Simulation summary

zircon (ZrSiO4), missing zirconium atom paired with a phosphorus atom occupying a silicon lattice site, charge 0, spin 1/2, about C1 symmetry, nucleus: Zr with 8 O at 2.12 to 2.28 Å, 4.22 Å from the atom with the most spin by PBEsol on HSE06 geometries (remark: this charge is never the stable one; the isotropic part is numerically unsure by about 3 MHz; the isotropic part lacks core polarization) → ⁹¹Zr isotropic hyperfine coupling constant 1.00 MHz
homogeneous gas-phase silylation step VCl4 + SiH4 → V(SiH3)Cl3 + HCl by ωB97X-D3(BJ) → 298 K reaction entropy at 1 bar 21.8 J/(mol K), zero-point energy correction to the reaction enthalpy -3.3 kJ/mol
bixbyite In2O3 (Ia-3), rhodium atom occupying an indium lattice site, In site type: 6 × O at mean 2.18 Å, spin polarization 1 μB at q = +1 and 0 μB at q = 0 by r2SCAN → mass-weighted displacement ΔQ between charge states +1 and 0 1.23 amu^½ Å, largest single-atom relaxation between charge states +1 and 0 0.09 Å
otherwise H-covered Si(110), band of the bend of SiH bonded to Ge and two Si (2 modes per cell) at the reacting site before the step SiH2Cl* → SiH* + HCl(g) (at two bonded surface atoms (Ge-SiH2Cl and Ge-H)), 1.3 nm² cell by rev-vdW-DF2 (remark: not checked against measurements) → IR band intensity per simulation cell (electric field along the surface normal) 1.3 km/mol
indium zinc oxide (amorphous, 2 In per 1 Zn), In atom (bonded to 6 O; 3.67 Å from the defect) at an O vacancy (charge +2; the missing O was bonded to 2 In and 2 Zn; nearest metals Zn at 2.1 Å, In at 2.4 Å, Zn at 2.5 Å, In at 2.7 Å and In at 3.2 Å) by LAK on r²SCAN geometries (remark: such values missed their lab check, which had only other elements; a learned potential made the glass) → quadrupole coupling constant C_Q of ¹¹⁵In 108 MHz
indium gallium oxide (amorphous, 1 In per 2 Ga), Ga atom (bonded to 4 O; 3.38 Å from the defect) at an O vacancy holding one H (charge +1; as H on metal; the missing O was bonded to 1 In and 3 Ga; nearest metals Ga at 1.9 Å, Ga at 1.9 Å, Ga at 2.2 Å, In at 2.3 Å and Ga at 3.4 Å) by r2SCAN (remark: such values missed their lab check; a learned potential made the glass) → C_Q(⁷¹Ga) 16.3 MHz, EFG asymmetry parameter η 0.60
zinc-blende ZnTe, boron atom occupying a zinc lattice site, N_defect = 1e20 cm^-3, charge state +1, free-carrier scattering omitted by PBEsol (partly with r²SCAN force constants) + T-matrix and Boltzmann transport (remark: the same calculation in r2SCAN missed its lab check on dopants that give free carriers; the defect's scattering is probably a little low) → lattice thermal conductivity at 300 K with a boundary scattering length of 20 nm 2.45 W/(m K), lattice thermal conductivity at 300 K with a boundary scattering length of 100 nm 5.03 W/(m K), lattice thermal conductivity at 300 K with a boundary scattering length of 1000 nm 10.6 W/(m K)
Ga2O3 in the amorphous state, O atom (bonded to 3 Ga at 1.84 to 1.98 Å), undefected host, quenched structure no. 6 by LAK on r²SCAN geometries (remark: such values missed their lab check; a learned potential made the glass) → ¹⁷O quadrupolar coupling constant C_Q 6.01 MHz